{"formula": "Zn4STe3", "sg": "I-42m", "case": "(100) surface, 5.9 Å film", "xc": "DFT (PBEsol)", "surface energy [J/m²]": 0.3}
{"formula": "Ca2RuGa3", "sg": "P63/mmc", "case": "(10-10)-oriented surface, 4.7 Å film", "xc": "DFT (PBEsol)", "surface energy [J/m²]": 0.9}
{"formula": "BaIrGe", "sg": "P213", "xc": "r2SCAN+D3(BJ)-ATM", "density of states within about 0.4 eV of the Fermi level [states/eV per atom]": 0.580}
{"formula": "CaPd4In2", "case": "(100)-oriented film, about 8 Å thick (on the ordered crystal's own axes), with Pb for the outermost In", "xc": "HISS", "remark": "doubtful", "density of states within about 0.2 eV of the Fermi level [states/eV per atom]": 0.413}